Simulation summary

| compound | space group | system | theory | remark | result |
|---|---|---|---|---|---|
| HgMg3Se4 | #215 | +2.4% biaxial strain in the (111) plane | DFT (PBEsol) | without LO-TO splitting | maximum zone-center phonon frequency (no LO-TO splitting) 286 cm-1 |
| InCoO4 | #14 | - | DFT (PBEsol) | - | volume per atom 10.5 A^3/atom |
| phosphorus trifluoride (PF3) | #40 | at 1 GPa | r2SCAN+D3(BJ) | - | frequency of the lowest Γ-point optical mode (negative values denote imaginary frequencies) 54.17 cm-1 |
| HgCaCl2 | #166 | - | DFT (r2SCAN) | - | calculated lowest direct bandgap 3.704 eV |
| Al2PbS4 | #97 | - | SG4 | - | electron effective mass m* 0.26 m_0 |
| Cd2GeSiAs4 | I-4 | at 3 GPa | DFT (PBEsol) | - | frequency of the lowest Γ-point optical mode (negative values denote imaginary frequencies) 35.57 cm-1 |
| Sn2Au | #166 | +2.25% shear strain between [11-20] and [0001] | HISS | doubtful: it relaxed to a cell whose proportions differ from the given one's by over 8% | electronic DOS in a window of about ±0.2 eV centered on the Fermi energy 0.443 states/eV per atom; average electron speed at the Fermi level 10.61 10⁵ m/s; E_strain 1.527 meV per atom; σ_shear 0.517 GPa |
| CdSrAsI | #166 | -1% biaxial strain in the (0001) plane | r2SCAN+D3(BJ) | - | strain along the (0001) plane normal 0.707 % |
| TaLa2LiS4O2 | #1 | - | DFT (PBEsol) | - | bulk modulus 65 GPa |
| Zn2Mg3Te5 | #119 | - | DFT (PBEsol) | without LO-TO splitting | maximum zone-center phonon frequency (no LO-TO splitting) 295 cm-1 |
| CdPbSe2 | #160 | on the lattice of HgCdSe2 | AM05 | - | calculated lowest direct bandgap 1.178 eV |
| PtMo | #187 | - | DFT (PBEsol) | - | room-temperature resistivity 10.2 μΩ-cm |